Sn$_{2}$SiGe$_{3}$Se$_{12}$ [P1] was studied in PBEsol (remark: doubtful), where its m$_{h}$* (harmonic average over directions) equals 0.399 m_e. Within r²SCAN, potassium trichloronickelate(II) [C2/m] (remark: doubtful: the gap is so narrow that the bands may be inverted) is found to have a m$_{h}$* (harmonic average over directions) of 2.564 m_e.